Computed values

BLYP run on GeCSi6 (No. 35) finished: D(E) averaged from about 0.4 eV below to about 0.4 eV above EF = 0.062 states/eV per atom